DFT results

r2SCAN meta-GGA predicts that a Ga atom (bonded to 4 O; 2.40 Å from the defect) at interstitial H (charge -1; as H on metal; nearest metals Ga at 1.5 Å, Ga at 2.4 Å, Ga at 2.8 Å, Ga at 3.1 Å and Ga at 3.3 Å) in amorphous In-Ga-Zn oxide (In:Ga:Zn = 2:3:1) (remark: not checked against measurements; a learned potential made the glass; usually not the lowest form at this charge; includes a lasting rearrangement of the glass; without the cell's charged background, about 0.2 eV higher per unit of positive charge; with the core hole its sign may differ) has a ΔEB(Ga 1s, initial state) with respect to the pristine-film Ga average of -0.37 eV and a defect-induced initial-state shift in the Ga 1s binding energy of the same atom of -0.61 eV.

r2SCAN meta-GGA predicts that a Ga atom (with a share of the trapped electrons; neighbours O at 1.94, 1.99 and 2.13 Å; nearest metal Ga at 2.92 Å; 1.89 Å from the defect) at an O vacancy (charge 0; the missing O was bonded to 3 Ga; nearest metals Ga at 1.9 Å, Ga at 2.2 Å, Ga at 2.4 Å, Ga at 2.6 Å and Ga at 3.9 Å) in amorphous In-Ga oxide (In:Ga = 1:5) (remark: not checked against measurements; a learned potential made the glass; with the core hole its sign may differ) has a ΔEB(Ga 1s, initial state) with respect to the pristine-film Ga average of -0.45 eV and a defect-induced initial-state shift in the Ga 1s binding energy of the same atom of -0.59 eV.

r2SCAN meta-GGA gives a Ga atom (bonded to 6 O; to 5 O without the defect; 2.70 Å from the defect) at an O vacancy holding two H (charge +2; as one H on metal and a hydroxyl; the missing O was bonded to 2 Ga and 1 Zn; nearest metals Ga at 1.7 Å, Zn at 2.0 Å, Ga at 2.5 Å, Zn at 2.9 Å and Ga at 3.1 Å) in Ga-Zn-O in the amorphous phase (Ga:Zn at. ratio 2:1) (remark: not checked against measurements; a learned potential made the glass; includes a lasting rearrangement of the glass; without the cell's charged background, about 0.2 eV higher per unit of positive charge; with the core hole its sign may differ) a ΔEB(Ga 1s, initial state) with respect to the pristine-film Ga average of 0.26 eV and a defect-induced initial-state shift in the Ga 1s binding energy of the same atom of 0.26 eV.

r2SCAN meta-GGA predicts that a Ga atom (neighbours O at 1.82, 1.86 and 1.87 Å; H at 1.59 Å; nearest metal Zn at 3.11 Å; 1.59 Å from the defect) at interstitial H (charge -1; as H on metal; nearest metals Ga at 1.6 Å, Zn at 1.8 Å, Ga at 2.8 Å, Ga at 2.9 Å and In at 3.1 Å) in non-crystalline In–Ga–Zn oxide with [In]:[Ga]:[Zn] = 1:4:1 (remark: not checked against measurements; a learned potential made the glass; usually not the lowest form at this charge; includes a lasting rearrangement of the glass; without the cell's charged background, about 0.2 eV higher per unit of positive charge; with the core hole its sign may differ) has a ΔEB(Ga 1s, initial state) with respect to the pristine-film Ga average of -0.27 eV and a defect-induced initial-state shift in the Ga 1s binding energy of the same atom of -0.59 eV.

r2SCAN meta-GGA gives a Ga atom (bonded to 5 O; 3.78 Å from the defect) at an O vacancy holding one H (charge -1; as H on metal; the missing O was bonded to 3 Ga; nearest metals Ga at 1.9 Å, Ga at 2.0 Å, Ga at 2.5 Å, Ga at 2.9 Å and Zn at 3.0 Å) in Ga-Zn-O in the amorphous phase (Ga:Zn at. ratio 5:1) (remark: not checked against measurements; a learned potential made the glass; metals trap two of the electrons; includes a lasting rearrangement of the glass; without the cell's charged background, about 0.2 eV higher per unit of positive charge; with the core hole its sign may differ) a ΔEB(Ga 1s, initial state) with respect to the pristine-film Ga average of -0.49 eV and a defect-induced initial-state shift in the Ga 1s binding energy of the same atom of -0.14 eV.

r2SCAN meta-GGA predicts that a Ga atom (bonded to 4 O; 3.85 Å from the defect) at an O vacancy holding one H (charge +1; as H on metal; the missing O was bonded to 3 In; nearest metals In at 1.9 Å, In at 2.1 Å, In at 2.3 Å, In at 3.1 Å and Ga at 3.3 Å) in non-crystalline In–Ga–Zn oxide with [In]:[Ga]:[Zn] = 2:1:1 (remark: not checked against measurements; a learned potential made the glass; without the cell's charged background, about 0.2 eV higher per unit of positive charge; with the core hole its sign may differ) has a ΔEB(Ga 1s, initial state) with respect to the pristine-film Ga average of -0.04 eV and a defect-induced initial-state shift in the Ga 1s binding energy of the same atom of 0.07 eV.

r2SCAN meta-GGA predicts that a Ga atom (with a share of the trapped electrons; neighbours O at 1.87, 1.89 and 1.99 Å; nearest metal Zn at 2.40 Å; 1.77 Å from the defect) at an O vacancy with one H 3.8 Å away (charge -1; as H on metal; the missing O was bonded to 2 Ga and 1 Zn; the metals nearest to the vacant site are Zn at 1.7 Å, Ga at 1.8 Å, Zn at 2.1 Å, Zn at 2.4 Å and Zn at 2.8 Å) in amorphous Ga-Zn oxide (Ga:Zn = 1:2) (remark: not checked against measurements; a learned potential made the glass; metals trap two of the electrons, and in HSE06 such forms are almost never as stable as charge +1; without the cell's charged background, about 0.2 eV higher per unit of positive charge; with the core hole its sign may differ) has a ΔEB(Ga 1s, initial state) with respect to the pristine-film Ga average of 0.01 eV and a defect-induced initial-state shift in the Ga 1s binding energy of the same atom of -0.41 eV.

r2SCAN meta-GGA gives a Ga atom (bonded to 4 O; 2.47 Å from the defect) at interstitial H (charge +1; as a hydroxyl; nearest metals Ga at 2.5 Å, In at 2.7 Å, Zn at 2.8 Å, Ga at 3.1 Å and In at 3.1 Å) in non-crystalline In–Ga–Zn oxide with [In]:[Ga]:[Zn] = 3:2:1 (remark: not checked against measurements; a learned potential made the glass; includes a lasting rearrangement of the glass; without the cell's charged background, about 0.2 eV higher per unit of positive charge; with the core hole its sign may differ) a ΔEB(Ga 1s, initial state) with respect to the pristine-film Ga average of 0.55 eV and a defect-induced initial-state shift in the Ga 1s binding energy of the same atom of 0.30 eV.